According to GGA-PBEsol, tetragonal PtBe (space group P4/mmm) has a density of 15.10 g/cm³ and a states at Fermi level of 0.21 per eV per atom.
At the HSE level, cubic PtGeSe (space group P2<sub>1</sub>3) shows a calculated band gap of 1.10 eV.
According to r²SCAN, orthorhombic La<sub>3</sub>BS<sub>6</sub> (space group Cmc2<sub>1</sub>) has a volume of 24.8 Å³/atom.
According to r²SCAN, Ba2BiVO6 (space group Cmc21) has a hydrostatic piezoelectric coefficient of 5.4 pC/N, a least principal strain coefficient in a field along the polar axis of 0.5 pC/N, a largest piezoelectric shear coefficient of 13.7 pC/N and a largest coupling of a shear thickness vibration of 3.6 %.
At the r²SCAN level, monoclinic ScTiTaO<sub>6</sub> (space group Pc) shows a formation energy of -3.42 eV/atom.
According to r²SCAN+rVV10, orthorhombic LiAlTe<sub>2</sub> (space group Ibam) has a calculated least direct gap of 2.29 eV.
According to the Bethe-Salpeter equation (on r²SCAN's bands), monoclinic Sr<sub>2</sub>Ca<sub>2</sub>SnS<sub>5</sub> (space group C2/m) (gap: G0W0) has a separation of the first bright exciton from the lowest singlet of 0.000 meV and a separation of the lowest singlet from the first that isn't dark of 0.000 meV.
At the HSE06 with spin-orbit coupling level, TlGeI2Cl (space group Pm) shows a share of the conduction edge's spins on one axis in HSE06 of 64 %, a spin splitting at the conduction edge in HSE06 of 108 meV, a band gap with spin-orbit coupling in HSE06 of 2.17 eV, a share of the valence edge's spins on one axis in HSE06 of 65 %, a spin splitting at the valence edge in HSE06 of 232 meV and a Rashba coefficient of the conduction edge in HSE06 of 0.84 eV Å.